First-principles data

Formula & System & Theory & Remark & log10 of the uptake selectivity for Si3N4 over SiO2 (ratio of rates) at 250 °C & log10 of the uptake selectivity for Si3N4 over SiO2 (ratio of rates) at 350 °C \\
\hline
a-Si3N4 (4.3 NH2/nm², 4.3 NH/nm²) vs. a-SiO2 (4.1 OH/nm²) & initial uptake of bis(acetylacetonato)dicarbonylruthenium with no inhibitor, precursor at 10 Pa & transition-state theory on r2SCAN+rVV10 (no better than guessing on published processes) & this method missed its lab check on sticking probabilities; first steps on ideal surfaces, not a film's selectivity; one patch of a glass that a learned potential made; the slab has a lower form; this approach missed its lab check on selectivity; uptake on Si3N4 may be too low; uptake on SiO2 is rough & -0.3 & -0.5 \\